compound, case, functional, "expansion normal to the boundary, relative to the clean one [Å]"
N_i at the (110) twin boundary in NiSi (MnP structure), 1.47 solutes per nm² of boundary, r²SCAN, 0.11